DFT results

Compound; Case; Theory; Remark; C_Q (e²qQ/h) of ¹¹⁵In [MHz]; Quadrupolar asymmetry
non-crystalline In–Ga–Zn oxide with [In]:[Ga]:[Zn] = 2:3:1; "In atom (bonded to 5 O; to 6 O without the defect; 2.46 Å from the defect) at an O vacancy (charge +2; the missing O was bonded to 2 In and 2 Ga; nearest metals Ga at 2.4 Å, In at 2.5 Å, Ga at 2.6 Å, In at 2.9 Å and In at 3.6 Å)"; r²SCAN; "such values missed their lab check, which had only other elements; a learned potential made the glass"; 182; 0.89